Simulation summary

r2SCAN predicts that SrCuP [P6_3/mmc] has an E_f of -0.96 eV atom⁻¹. PBE predicts that Ra2Rh5B4 [Fmmm] has an E_f of -0.34 eV atom⁻¹. r2SCAN predicts that NaHf2PS2 [P-3m1] has an E_f of -1.63 eV atom⁻¹. r2SCAN gives Be2ZrF8 [P-42m] an E_f of -3.67 eV atom⁻¹. r2SCAN gives La2ThBe3Si3 [P6_3/mcm] an E_f of -0.63 eV atom⁻¹. r2SCAN predicts that BeInGaSe4 [I-4] has an E_f of -0.77 eV atom⁻¹. r2SCAN gives KNaRhH5 [Cm] an E_f of -0.33 eV atom⁻¹. r2SCAN gives PtBeSi3 [Cm] an E_f of -0.17 eV atom⁻¹. PBEsol predicts that TiW2B4 [Immm] has an E_f of -0.72 eV atom⁻¹. Measurements on DyAs (Fm-3m) find a formation enthalpy of -78.1 kcal/mol (NaCl structure). r2SCAN gives rock-salt DyAs an E_f of -1.82 eV atom⁻¹. r2SCAN gives beta-LuAlB4 an E_f of -0.54 eV atom⁻¹. r2SCAN gives RbBiF4 [P4/mmm] an E_f of -2.74 eV atom⁻¹. r2SCAN+rVV10 gives ordered LiBr0.75Cl0.25 [I-42m] an E_f of -1.81 eV atom⁻¹. r2SCAN+rVV10 gives Ba2Pt [R-3m] an E_f of -0.67 eV atom⁻¹. r2SCAN predicts that K2PdH2 [Fdd2] has an E_f of -0.27 eV atom⁻¹. r2SCAN predicts that YRh4B [P6/mmm] has an E_f of -0.57 eV atom⁻¹.